DFT results

| Crystal | Space group | Method | Result |
|---|---|---|---|
| hexagonal AlAs4Ca3Na3 | P63mc | HSE06 | modulus of elasticity 57.1 GPa; modulus of elasticity in shear 23 GPa; bulk modulus 39 GPa; universal elastic anisotropy factor 0.12 |
| orthorhombic AsCdP | I212121 | HSE06 | modulus of elasticity 65.1 GPa; modulus of elasticity in shear 26 GPa; bulk modulus 46 GPa |
| famatinite (Cu3S4Sb) | - | HSE06 | modulus of elasticity 81.2 GPa; modulus of elasticity in shear 31 GPa; bulk modulus 70 GPa |
| Ag2ZnGeTe4 | I-4 | HSE06 | modulus of elasticity 45.9 GPa; modulus of elasticity in shear 17 GPa; bulk modulus 43 GPa; universal elastic anisotropy factor 0.77 |
| cubic CdSe8Zn7 | F-43m | HSE06 | modulus of elasticity 69.8 GPa; modulus of elasticity in shear 27 GPa; bulk modulus 60 GPa |
| Ga8As7P | F-43m | HSE06 | modulus of elasticity 119.3 GPa; modulus of elasticity in shear 48 GPa; bulk modulus 74 GPa |